B3LYP run on rhombohedral Sc2Y2AlN5 (space group R3m, no. 160), Vac_Y^× (site 2 of 2), 30-site supercell (remark: doubtful) finished: net spin moment of the cell = 1 μB
r²SCAN run on Ta3NbN4O4 (space group Cm), C substituting for N (next to 1 Nb and 1 Ta), 8.33% C finished: net spin moment of the cell = 1 μB, largest spin moment on one atom = 0.360 μB
PBE run on orthorhombic Hf2ZrTiO8 (space group Pmm2, no. 25), F_O (site 2 of 6), 1 in every 16 substituted finished: net spin moment of the cell = 1 μB, largest spin moment on one atom = 0.679 μB
PBEsol run on rocksalt thallium(I) bromide (space group Fm-3m, no. 225), H_i^×, 32-site supercell finished: net spin moment of the cell = 1 μB
LDA run on β-gallium(II) sulfide, Vac_Ga^×, 32-site supercell (remark: doubtful: the moment doesn't fit the electron count, so bands are partly filled on this k-mesh) finished: net spin moment of the cell = 0.815 μB, largest spin moment on one atom = 0.078 μB
rSCAN run on hexagonal NaLiO (space group P6_3/mmc, no. 194), Vac_Na^×, 24-site supercell finished: net spin moment of the cell = 1 μB, largest spin moment on one atom = 0.176 μB
r²SCAN run on trigonal GaAlAs2 (space group P3m1, no. 156), Pb_Al (site 3 of 3), 1 in every 12 substituted (remark: doubtful: the moment doesn't fit the electron count, so bands are partly filled on this k-mesh) finished: net spin moment of the cell = 0.732 μB, largest spin moment on one atom = 0.078 μB
HSE06 run on hexagonal TiNbCN (space group P-6m2, no. 187), Mn_Ti (next to 5 N), dopant: Mn, 16.7% (remark: doubtful) finished: net spin moment of the cell = 4.529 μB
r²SCAN+rVV10 run on orthorhombic TiSi2O6 (space group C222, no. 21), Ta_Ti, 1 in every 4 substituted finished: net spin moment of the cell = 1 μB, largest spin moment on one atom = 0.250 μB
r²SCAN run on rhombohedral InBPSb (space group R3m, no. 160), Vac_P^×, 28-site supercell finished: net spin moment of the cell = 1 μB, largest spin moment on one atom = 0.305 μB
HSE06 run on rhombohedral Al2NP (space group R3m, no. 160), N_i^×, 28-site supercell (remark: doubtful) finished: net spin moment of the cell = 0.000 μB, largest spin moment on one atom = 0.000 μB
HSEsol run on hexagonal ScAgO2 (space group P6_3/mmc, no. 194), Ag_Sc^×, 32-site supercell (remark: doubtful) finished: net spin moment of the cell = 0.500 μB, largest spin moment on one atom = 0.214 μB
PBEsol run on β-Si3N4 (space group P63/m), C substituting for N (site 1 of 2), 1 in 16 finished: net spin moment of the cell = 1 μB, largest spin moment on one atom = 0.378 μB
RPBE+D3 run on tetragonal silica (space group I4/mcm, no. 140), Sb_Si, 1 in every 8 substituted finished: net spin moment of the cell = 1 μB, largest spin moment on one atom = 0.247 μB
r²SCAN run on Sc4Y2O9 (space group R3), neutral Y vacancy (7-fold site), 60-atom cell finished: net spin moment of the cell = 3 μB, largest spin moment on one atom = 0.653 μB
PBEsol run on trigonal SnSi5C6 (space group P3m1, no. 156), Sb_Si (site 2 of 5), 1 in every 20 substituted (remark: doubtful) finished: net spin moment of the cell = 0.208 μB, largest spin moment on one atom = 0.007 μB
PBE run on rutile germania (space group P4_2/mnm, no. 136), Vac_Ge^×, 24-site supercell (remark: doubtful: the moment doesn't fit the electron count, so bands are partly filled on this k-mesh) finished: net spin moment of the cell = 3.756 μB, largest spin moment on one atom = 0.489 μB
PBE run on cubic KVH3 (space group Pm-3m, no. 221), Mo_V, 1 in every 8 substituted finished: net spin moment of the cell = 0.999 μB, largest spin moment on one atom = 2.586 μB
rSCAN run on trigonal ScAlN2 (space group P3m1, no. 156), Se_N (site 2 of 6), 1 in every 18 substituted finished: net spin moment of the cell = 1 μB, largest spin moment on one atom = 0.134 μB
PW91 run on Na2LiGaAs2 (space group Cmce), neutral As vacancy (site 2 of 2), 24-atom cell (remark: doubtful) finished: net spin moment of the cell = 0.333 μB, largest spin moment on one atom = 0.032 μB
vdW-DF-C09 run on ZnCdSe2 (space group R3m), neutral Cd vacancy, 28-atom cell (remark: doubtful: the moment doesn't fit the electron count, so bands are partly filled on this k-mesh) finished: net spin moment of the cell = 0.529 μB, largest spin moment on one atom = 0.097 μB
LDA run on trigonal TiSnS4 (space group P3m1, no. 156), In_Sn, 1 in every 4 substituted (remark: doubtful: the moment doesn't fit the electron count, so bands are partly filled on this k-mesh) finished: net spin moment of the cell = 0.746 μB, largest spin moment on one atom = 0.051 μB
r²SCAN+D3(BJ)-ATM run on tetragonal K2TaNbO6 (space group P4/mmm, no. 123), W_Nb, 1 in every 4 substituted (remark: doubtful) finished: net spin moment of the cell = 0.260 μB, largest spin moment on one atom = 0.039 μB
AM05 run on rhombohedral ScZnAlO4 (space group R3m, no. 160), In_Zn, -3% biaxial strain in the (0001) plane (indexed on the ordered cell), 1 in 4 (remark: doubtful) finished: net spin moment of the cell = 0.118 μB, largest spin moment on one atom = 0.035 μB
optB88-vdW run on cubic STO, N_O, 1 in every 24 substituted finished: net spin moment of the cell = 1 μB, largest spin moment on one atom = 0.603 μB
PW91 run on carbon, B_C in a sheet, 1 in every 32 substituted (remark: doubtful: the moment doesn't fit the electron count, so bands are partly filled on this k-mesh) finished: net spin moment of the cell = 0.555 μB, largest spin moment on one atom = 0.016 μB
PBE run on In2BPAs2 (space group I-4m2), Ge substituting for B, 1 in 5 (remark: doubtful: the moment doesn't fit the electron count, so bands are partly filled on this k-mesh) finished: net spin moment of the cell = 0.555 μB, largest spin moment on one atom = 0.038 μB
LDA run on rhombohedral RbO3Cl (space group R3m, no. 160), Sr_Rb, dopant: Sr, 25% finished: net spin moment of the cell = 0.994 μB, largest spin moment on one atom = 0.157 μB
AM05 run on rhombohedral zinc silicon nitride (space group R-3m, no. 166), Vac_N^×, 28-site supercell finished: net spin moment of the cell = 0.906 μB, largest spin moment on one atom = 0.082 μB
PBE run on monoclinic Si3Ge3N8 (space group Pm, no. 6), Vac_N^× (site 7 of 8), 28-site supercell (remark: doubtful) finished: net spin moment of the cell = 0.333 μB, largest spin moment on one atom = 0.032 μB
HSE06 run on monoclinic InAl2P3 (space group Cm, no. 8), Hf_In (site 2 of 2), 1 in every 6 substituted (remark: doubtful) finished: net spin moment of the cell = 1 μB, largest spin moment on one atom = 0.430 μB
LDA run on hexagonal MoSSe (space group P-6m2, no. 187), P_S, dopant: P, 25% (remark: doubtful) finished: net spin moment of the cell = 0.156 μB, largest spin moment on one atom = 0.116 μB